DFT (r2SCAN) predicts that NaCa2C3H (space group #127) has a Ca quadrupolar coupling constant CQ (absolute value) of 1.82 MHz, a frequency of the uppermost Ca NQR line of 0.373 MHz, an EFG tensor eigenvalue Vzz for H of 0.35 ×10²¹ V/m², a H-site field-gradient asymmetry parameter of 0.00, a H quadrupolar coupling constant CQ (absolute value) of 0.024 MHz and a frequency of the uppermost H NQR line of 0.018 MHz.
DFT (r2SCAN) gives GaPdSc2 (space group #51) a Ga quadrupolar coupling constant CQ (absolute value) of 12.6 MHz and a frequency of the uppermost Ga NQR line of 6.40 MHz.